Computed values

Q: What does r2SCAN meta-GGA give for Nb<sub>8</sub>V [I4/mmm]?
A: The E<sub>f</sub> is 0.0 eV atom⁻¹.